{"formula": "Cd3ZnSe3Te", "sg": "Cm, No. 8", "case": "at 3 GPa", "xc": "PET-OMAD-S (machine-learned potential)", "average volume per atom [Å³ per atom]": 26.6}